First-principles data

With PBE, we obtain for SnSiC2 (P63mc) (-1.5% uniaxial strain along [0001]) an E_strained − E_unstrained of 3.639 meV per atom and a uniaxial tensile stress (negative in compression) of -5.861 GPa.

With rigid-ion Morse (force field), we obtain for MgZnO2 (P4mm) (+1.5% uniaxial strain along [001]) an E_strained − E_unstrained of 1.492 meV per atom and a uniaxial tensile stress (negative in compression) of 3.324 GPa.

Calculations on GeSi₅N₈ (I-4, #82) (-3% strain applied along the [110] axis) with PET-MAD-S 1.6 (machine-learned potential) yield an E_strained − E_unstrained of 10.52 meV per atom and a uniaxial tensile stress (negative in compression) of -11.36 GPa.

Calculations on SnZrS₃Se (P3m1, #156) (-3.6% equibiaxial strain in (0001)) with MACE-MPA-0+D3(BJ) (machine-learned potential) yield an E_strained − E_unstrained of 32.51 meV per atom and an average of the two in-plane principal stresses (tension taken as positive) of -6.714 GPa.